DFT results

formula & symmetry & system & method & remark & enthalpy of formation [eV per atom] \\
\hline
Nb3WMo2 & Cmmm & - & r²SCAN & - & -0.09 \\
Lu2Sc2HfN4 & Cm & - & GGA-PBEsol & - & -1.78 \\
cobalt nickel platinum selenide CoNi$_{3}$Pt$_{4}$Se$_{16}$ & P1 & - & HSE & doubtful: it includes the strain energy of another functional's geometry & -0.39 \\
Co$_{4}$Ag$_{5}$Cu$_{3}$ intermetallic & P3m1 & - & r²SCAN & doubtful: it includes the strain energy of another functional's geometry & 0.21 \\
ordered Hf$_{0.25}$Ti$_{0.75}$Se$_{2}$ & P-3m1 & - & rev-vdW-DF2 & - & -1.19 \\
sodium gallium chloride NaGaCl$_{4}$ & P2$_{1}$2$_{1}$2$_{1}$ & - & TM & doubtful: it includes the strain energy of another functional's geometry & -1.50 \\
Sc$_{4}$Sb$_{2}$PS & Cmmm & - & PET-MAD-S 1.6 (machine-learned potential) & - & -1.44 \\
ZrMnIn$_{3}$ intermetallic & P2/m & - & GGA-PBEsol & not the ground state & -0.04 \\
In2SnSiO6 & P31m & - & GGA-PBEsol & - & -1.76 \\
monoclinic Te2BiAsCl2 & Cm & - & r²SCAN+rVV10 & doubtful: it includes the strain energy of another functional's geometry & -0.55 \\
BiSbSeTe2 & Cm & sheet, 1 layer & rev-vdW-DF2 & - & -0.14 \\
Fe2Al & I4/mmm & - & PET-OMat-S (machine-learned potential) & - & -0.24 \\
ordered Cd$_{0.5}$Zn$_{0.5}$GeAs$_{2}$ & I-4 & - & GGA-PBEsol & - & -0.08 \\
Hf4AgPd3Cu4 & I4mm & - & optB86b-vdW & doubtful: it includes the strain energy of another functional's geometry & -0.43 \\
LaPbSbO6 & P312 & - & r²SCAN & - & -2.04 \\
Al4InGa3N8 & Cm & - & r²SCAN & - & -1.07 \\